Computed values

Within DFT (PBE), ScLuAl2O6 in Pmma, no. 51 (under an applied pressure of 4 GPa) is found to have a hole mass (harmonic mean over directions) of 1.152 m_e.
Within DFT (PBE), Te2V2O9 in Fdd2, no. 43 (remark: doubtful) is found to have a hole mass (harmonic mean over directions) of 2.791 m_e.
Within DFT (PBEsol), a 2D form of VSeTe (uniaxial Δa/a_0 = +2%, with a the shortest lattice vector) (remark: doubtful: the gap is so narrow that the bands may be inverted) is found to have a hole mass (harmonic mean over directions) of 0.960 m_e.
cubic CsO4Cl (uniaxial strain ∥ [110]: -1%) was studied in DFT (PBE) (remark: doubtful), where its hole mass (harmonic mean over directions) equals 4.216 m_e.
ScSnSe2I in I-4m2, no. 119 was studied in revPBE (remark: doubtful), where its hole mass (harmonic mean over directions) equals 0.473 m_e.
Within DFT (LDA), CsTlCl3 in Fm-3m, no. 225 is found to have a hole mass (harmonic mean over directions) of 0.582 m_e.
Within LAK, ordered In0.5Al0.5ScO3 in R3, no. 146 ((0001) plane strained biaxially by +1.5%) is found to have a hole mass (harmonic mean over directions) of 1.436 m_e.
C5Si in P3m1 (+1.5% biaxial strain in the (0001) plane) was studied in PBE+D3(BJ), where its hole mass (harmonic mean over directions) equals 0.523 m_e.
Within rVV10, CdB2ZrO6 in R-3, no. 148 is found to have a hole mass (harmonic mean over directions) of 1.237 m_e.
Within DFT (r2SCAN), KScAg4O4 in I-4m2 (at 20 GPa) (remark: doubtful) is found to have a hole mass (harmonic mean over directions) of 1.474 m_e.
Within DFT (PBE), ordered LiTa0.5Nb0.5S3 in R3, no. 146 (+2% (0001) biaxial strain, out-of-plane dimension fixed) is found to have a hole mass (harmonic mean over directions) of 0.838 m_e, an energy relative to the unstrained cell of 5.039 meV/atom and a mean in-plane stress, positive in tension of 2.103 GPa.
ordered ZnS0.6Se0.4 in R3m, no. 160 ([11-20], [1-100] shear strain component = +1.5%) was studied in DFT (LDA), where its hole mass (harmonic mean over directions) equals 0.360 m_e.
In experiments on GaP (F-43m), the hole mass is 0.67 m_e (sphalerite). Within PW91, zincblende GaP is found to have a hole mass (harmonic mean over directions) of 0.196 m_e.
Within DFT (PBE), PbSrSn2O6 in I-42m, no. 121 is found to have a hole mass (harmonic mean over directions) of 1.508 m_e.
Within rev-vdW-DF2, InBN2 in P-62m, no. 189 (remark: doubtful) is found to have a hole mass (harmonic mean over directions) of 0.694 m_e.
Within r2SCAN+D3(BJ), ordered In0.5Ga0.5S0.125Se0.875 in P3m1, no. 156 (+1.5% (0001) biaxial strain, out-of-plane dimension fixed) is found to have a hole mass (harmonic mean over directions) of 0.397 m_e, an energy relative to the unstrained cell of 3.669 meV/atom and a mean in-plane stress, positive in tension of 1.536 GPa.
ordered BaZr0.5Ti0.5O3 in Amm2, no. 38 ((001) plane strained biaxially by +1%) was studied in DFT (PBE), where its hole mass (harmonic mean over directions) equals 1.302 m_e, its energy relative to the unstrained cell equals 2.585 meV/atom and its mean in-plane stress, positive in tension equals 2.764 GPa.
Within DFT (LDA), Ba2TiSnO6 in P4/mmm (+1.5% uniaxial strain along [100]) (remark: doubtful) is found to have a hole mass (harmonic mean over directions) of 1.125 m_e.
Within DFT (r2SCAN), IrHf2TaO8 in Cmm2, no. 35 is found to have a hole mass (harmonic mean over directions) of 1.845 m_e.
Within DFT (PBEsol), Sc5InN6 in C2/m, no. 12 is found to have a hole mass (harmonic mean over directions) of 0.529 m_e.
PbGe3SeSTe2 in Pm was studied in DFT (PBE) (remark: doubtful), where its hole mass (harmonic mean over directions) equals 0.394 m_e.
Within LAK, ordered Sn0.5Si0.5O2 in P-421m, no. 113 (lattice parameters set to SnGeO4 values) is found to have a hole mass (harmonic mean over directions) of 1.739 m_e.
Tl2TeCl6 in Fm-3m, no. 225 (uniaxial strain ∥ [001]: +2%) was studied in DFT (PBEsol), where its hole mass (harmonic mean over directions) equals 3.579 m_e.
Within SCAN, ordered Hf0.75Ti0.25O2 in Amm2, no. 38 (remark: doubtful) is found to have a hole mass (harmonic mean over directions) of 1.585 m_e.
Within PBE+D3(BJ), ordered InSe0.5S0.5 in R3m, no. 160 is found to have a hole mass (harmonic mean over directions) of 0.170 m_e, a shear modulus (Hill average) of 15.45 GPa, a Young's modulus (Hill average) of 39.25 GPa, an elastic constant C11 of 68.91 GPa and an elastic constant C12 of 22.79 GPa.
ordered PbHf0.5Zr0.5O3 in R3m, no. 160 (under an applied pressure of 6 GPa) was studied in DFT (PBE), where its hole mass (harmonic mean over directions) equals 0.770 m_e.
A 2D form of Sn2GeSe6 (in-plane strain: +1.5%, biaxial) was studied in DFT (PBEsol), where its hole mass (harmonic mean over directions) equals 0.341 m_e, its energy relative to the unstrained cell equals 4.636 meV/atom and its mean in-plane stress, positive in tension equals 1.222 N/m.
Na3CuO3 in P42/mnm, no. 136 ((110) plane strained biaxially by -0.75%) was studied in DFT (LDA) (remark: doubtful), where its hole mass (harmonic mean over directions) equals 6.710 m_e.
Within DFT (PBEsol), CsO3Cl in Pnma (+3.6% biaxial strain in the (001) plane, other dimensions held) is found to have a hole mass (harmonic mean over directions) of 5.115 m_e, an energy relative to the unstrained cell of 1.946 meV/atom and a mean in-plane stress, positive in tension of 0.650 GPa.
cubic K2SnBr6 in Fm-3m was studied in AM05 (remark: doubtful), where its hole mass (harmonic mean over directions) equals 1.111 m_e.
Within DFT (PBEsol), ordered Ga0.5Al1.5O3 in R3, no. 146 (uniaxial strain ∥ [11-20]: +2%) (remark: doubtful) is found to have a hole mass (harmonic mean over directions) of 1.701 m_e.
Within PBE+D3(BJ), ordered In0.25Ga0.75Se in P3m1, no. 156 is found to have a hole mass (harmonic mean over directions) of 0.171 m_e.